{"formula": "HfPt₂Au", "sg": "I4/mmm", "case": "under biaxial strain of -0.5% in the (001) plane", "xc": "r²SCAN", "strain normal to the (001) plane [%]": 0.564}
{"formula": "Mn₂Pb₃Se₂Te₃", "sg": "R3m", "xc": "SevenNet-l3i5 (machine-learned potential)", "remark": "not the ground state", "energy of formation [eV per atom]": -0.33}
{"formula": "Ta₈Al", "sg": "I4/mmm", "case": "under biaxial strain of +0.5% in the (001) plane", "xc": "EAM (force field)", "lowest optical phonon at the zone centre (negative if imaginary) [cm⁻¹]": 66.93}
{"formula": "Sn₂Pb₃GeTe₆", "sg": "P1", "xc": "GGA-PBEsol", "mean distance from Pb to its 6 nearest neighbours [Å]": 3.206}
{"formula": "TiNbGe", "sg": "Pmmn", "case": "on the lattice of TiMoGe", "xc": "GGA-PBEsol", "mean distance to the nearest neighbour [Å]": 2.554, "mean distance from the Nb site to its 10 nearest neighbours [Å]": 2.711}
{"formula": "CsNaO₂Cl", "sg": "Cm", "xc": "SOGGA", "density of states within about 0.2 eV of the Fermi level [states/eV per atom]": 1.556}
{"formula": "Mg₃Ir₂RhGa₃", "sg": "P-62m", "xc": "LDA", "volume [Å³ per atom]": 15.0}
{"formula": "AgAuSn₈", "sg": "C222", "xc": "HSE", "volume [Å³ per atom]": 25.5}
{"formula": "MgZn₃O₂S₂", "sg": "Pmm2", "xc": "r²SCAN", "volume [Å³ per atom]": 13.5}
{"formula": "YNb2Ge2", "sg": "I4/mmm", "xc": "GGA-PBEsol", "density of states within about 0.2 eV of the Fermi level [states/eV per atom]": 0.313, "elastic constant C11 [GPa]": 147.2, "elastic constant C12 [GPa]": 151.3, "elastic constant C13 [GPa]": 85.81, "elastic constant C33 [GPa]": 268.2, "elastic constant C44 [GPa]": 83.35}
{"formula": "AsNO", "sg": "P-4", "xc": "r²SCAN", "lowest optical phonon at the zone centre (negative if imaginary) [cm⁻¹]": 67.40, "mean lattice thermal conductivity at 300 K [W/(m K)]": 16.30, "lattice thermal conductivity across the c axis at 300 K [W/(m K)]": 18.64, "lattice thermal conductivity along the c axis at 300 K [W/(m K)]": 11.64, "mean lattice thermal conductivity at 300 K with a single isotope of each element [W/(m K)]": 16.31}
{"formula": "AgCu5", "sg": "R32", "xc": "GGA-PBEsol", "volume [Å³ per atom]": 12.3}